First-principles data

Calculations on Co1 Fe1 Mn1 Pt1 [Pmmm] (+0.5% (100) biaxial strain) with PBE yield a density of states N(E) averaged over approximately E_F ± 0.4 eV of 1.185 states/eV per atom, a largest local spin magnetic moment μ_spin of 3.039 Bohr magnetons, an elastic strain energy of 0.401 meV per atom and an average in-plane stress (tensile positive) of 1.120 GPa.

Calculations on bismuth antimonide [R3m] with PBE yield a bulk modulus B of 32 GPa.